{"compound": "TiV2Cr", "space_group": "P4/mmm, tetragonal", "method": "r²SCAN+rVV10", "heat of formation [eV per atom]": 0.09}